Simulation summary

* diuranium oxide phosphate (U2O(PO4)2) [Cmce]: r2SCAN+U ⟨q_Bader⟩(U) 2.76 e, ⟨q_Bader⟩(P) 3.89 e, ⟨q_Bader⟩(O) -1.48 e
* ScTa2Pt9 [P4/mmm]: DFT (r2SCAN) ⟨q_Bader⟩(Sc) 1.73 e, ⟨q_Bader⟩(Ta) 1.83 e, ⟨q_Bader⟩(Pt) -0.60 e
* ScCoPdGa [F-43m]: DFT (r2SCAN) ⟨q_Bader⟩(Sc) 1.55 e, ⟨q_Bader⟩(Co) -0.40 e, ⟨q_Bader⟩(Pd) -1.14 e, ⟨q_Bader⟩(Ga) -0.01 e
* CaZrIr [P4/nmm]: DFT (r2SCAN) ⟨q_Bader⟩(Ca) 1.33 e, ⟨q_Bader⟩(Zr) 1.39 e, ⟨q_Bader⟩(Ir) -2.72 e
* BaHg2Tl2 [P42/mnm]: DFT (r2SCAN) ⟨q_Bader⟩(Ba) 1.31 e, ⟨q_Bader⟩(Hg) -0.45 e, ⟨q_Bader⟩(Tl) -0.20 e
* L21 Cu2ZrAl: DFT (r2SCAN) ⟨q_Bader⟩(Cu) -1.16 e, ⟨q_Bader⟩(Zr) 1.46 e, ⟨q_Bader⟩(Al) 0.85 e
* LaY5Te6 [C2/m]: r2SCAN+rVV10 ⟨q_Bader⟩(La) 1.41 e, ⟨q_Bader⟩(Y) 1.64 e, ⟨q_Bader⟩(Te) -1.60 e
* MgNi2Ga [P4/mmm]: DFT (r2SCAN) ⟨q_Bader⟩(Mg) 1.57 e, ⟨q_Bader⟩(Ni) -0.90 e, ⟨q_Bader⟩(Ga) 0.24 e
* W3Te2Se4 [P3m1]: r2SCAN+rVV10 ⟨q_Bader⟩(W) 1.02 e, ⟨q_Bader⟩(Te) -0.33 e, ⟨q_Bader⟩(Se) -0.60 e
* Y6PdAs2Se3 [C2/m]: DFT (r2SCAN) ⟨q_Bader⟩(Y) 1.76 e, ⟨q_Bader⟩(Pd) -2.04 e, ⟨q_Bader⟩(As) -1.96 e, ⟨q_Bader⟩(Se) -1.54 e
* YbPdPb [P-62m]: DFT (r2SCAN) ⟨q_Bader⟩(Yb) 1.39 e, ⟨q_Bader⟩(Pd) -1.01 e, ⟨q_Bader⟩(Pb) -0.38 e
* LiAuI3 [P-1]: r2SCAN+rVV10 ⟨q_Bader⟩(Li) 0.90 e, ⟨q_Bader⟩(Au) -0.03 e, ⟨q_Bader⟩(I) -0.29 e
* Na3USe4 [Cmmm]: r2SCAN+rVV10 ⟨q_Bader⟩(Na) 0.86 e, ⟨q_Bader⟩(U) 2.02 e, ⟨q_Bader⟩(Se) -1.15 e
* BaSrPbO4 [Cmcm]: DFT (r2SCAN) ⟨q_Bader⟩(Ba) 1.55 e, ⟨q_Bader⟩(Sr) 1.63 e, ⟨q_Bader⟩(Pb) 2.11 e, ⟨q_Bader⟩(O) -1.32 e
* LiCu2P2 [I4/mmm]: DFT (r2SCAN) ⟨q_Bader⟩(Li) 0.91 e, ⟨q_Bader⟩(Cu) 0.23 e, ⟨q_Bader⟩(P) -0.68 e
* Sc5Ga2 [Ibam]: DFT (r2SCAN) ⟨q_Bader⟩(Sc) 1.07 e, ⟨q_Bader⟩(Ga) -2.68 e